| formula | case | theory | remark | electric quadrupole coupling constant C_Q of the O-17 nucleus [MHz] | quadrupolar asymmetry parameter ηQ |
|---|---|---|---|---|---|
| a-InGaZnO4 model prepared by cooling at 3 K/ps | O atom (bonded to 2 In, 1 Ga and 1 Zn; 3.63 Å from the defect) at an O vacancy (charge 0; the missing O was bonded to 1 In, 1 Ga and 2 Zn; nearest metals In at 1.5 Å, Ga at 1.8 Å, Zn at 2.2 Å, Zn at 2.7 Å and Ga at 3.5 Å) | r2SCAN | such values missed their lab check; a learned potential made the glass; includes a lasting rearrangement of the glass | 3.85 | 0.16 |